First-principles data

InGaZnO4 quenched into the amorphous state at 270 K ps⁻¹, O atom (bonded to 1 In, 1 Ga and 2 Zn; 3.53 Å from the defect) at interstitial H (charge +1; as a hydroxyl; nearest metals In at 2.4 Å, In at 2.6 Å, Zn at 2.8 Å, Zn at 2.8 Å and Ga at 2.8 Å)
functional: DFT (r2SCAN)
remark: not checked against measurements; a learned potential made the glass; without the cell's charged background, about 0.2 eV higher per unit of positive charge; with the core hole its sign may differ
initial-state O 1s core-level shift (CLS) from the mean O binding energy in the defect-free film: 0.12 eV
O 1s binding energy shift without final-state effects, relative to the same atom in the absence of the defect: 0.03 eV

α-quartz SiO2 (space group P3221), Sc_Si, M_tot = 1 μ_B at q = 0, M_tot = 0 μ_B at q = -1
functional: DD-r2SCAN
E(0/-1) - E_VBM: 3.21 eV
E_CBM - E(0/-1): 7.37 eV